First-principles data

Compound; Space group; Case; Functional; Remark; Result
CdI2-type iron(II) bromide; P-3m1; freestanding sheet, 5 layers; rev-vdW-DF2; -; "average nearest-neighbor distance ⟨dNN⟩ 2.602 Å; separation of the outermost nuclei along the surface normal 27.98 Å; average interlayer spacing 6.241 Å"
CdSnTe2(11-20); R-3m; 4.5 Å film; PBE; -; "average nearest-neighbor distance ⟨dNN⟩ 2.846 Å; film thickness measured between the outermost atomic centers 2.511 Å; shortest interatomic distance 2.818 Å"
MoW2Si6; -; film with its surfaces parallel to the (100) planes, about 12 Å thick ({112} on the underlying tetragonal axes), with Ge for the outermost Si; PBEsol; -; "average nearest-neighbor distance ⟨dNN⟩ 2.514 Å; separation of the outermost nuclei along the surface normal 11.56 Å; nearest-neighbour separation between a substitutional atom and the host film 2.433 Å"
rutile VO2; P42/mnm; (100) surface, 4.6 Å film; PBEsol; doubtful; "average nearest-neighbor distance ⟨dNN⟩ 1.781 Å; film thickness measured between the outermost atomic centers 4.231 Å; shortest interatomic distance 1.776 Å"